Computed values

| Compound | System | Functional | Remark | Shortest F_ads–Hf_surf bond distance [angstrom] | Shortest Si_ads–O_surf bond distance [angstrom] | Shortest hydrogen bond donated by surface N-H groups, H···F distance [angstrom] | Largest change in d(Si–F) from the free to the adsorbed molecule [angstrom] |
|---|---|---|---|---|---|---|---|
| SiF4 adsorbed on amine-functionalized monoclinic HfO2(001) with bridging NH2 and bridging OH at 3.8 and 3.8 per nm², respectively | 0.95 intact molecules per nm² | r²SCAN+rVV10 | the surface is metastable, as it has a lower form | 2.24 | 1.71 | 1.96 | 0.246 |